Calculated properties

PBE+D3(BJ) run on Hf2PS2Cl (#6) finished: shear modulus (VRH average) = 24.41 GPa, aggregate Young's modulus Y (VRH) = 59.50 GPa